| crystal | space group | case | method | average electron effective mass [mₑ] |
|---|---|---|---|---|
| GaTe | - | sheet | DFT-PBEsol | 0.27 |
| PbAs2S4 | No. 62 | uniaxial strain ε = -2.25% along [001] | DFT-PBE | 0.27 |